{"formula": "CuBC4N4", "sg": "P-43m", "case": "electrons", "xc": "HSE06+SOC", "Seebeck coefficient S at room temperature and doping concentration 1e+18 cm⁻³ [μV K⁻¹]": -773, "Seebeck coefficient S at room temperature and doping concentration 1e+19 cm⁻³ [μV K⁻¹]": -575, "Seebeck coefficient S at room temperature and doping concentration 1e+20 cm⁻³ [μV K⁻¹]": -377, "Seebeck coefficient S at room temperature and doping concentration 1e+21 cm⁻³ [μV K⁻¹]": -185}